Simulation summary

ordered Hf0.5Zr0.5Ga in I41md was studied in r2SCAN meta-GGA (remark: without LO-TO splitting), where its highest optical phonon frequency at Γ equals 257 1/cm. Si substituting for Ni in Zr3NiO in Cmcm (1 in 6) was studied in N12, where its substitutional energy equals -1.1 eV. Within HSE06 hybrid DFT, a Ga substitutional on Nb (Ga_Nb) (7-fold site) in Nb5Se4 in I4/m (1 out of 15) is found to have an electronic density of states near the Fermi level (within about 0.4 eV) of 0.383 states/eV per atom. Within PET-OMAD-S (machine-learned potential), the (010) surface of CuIn2Sn2 in C2/c (11.5 Å film) is found to have an E_surf of 0.4 J/m².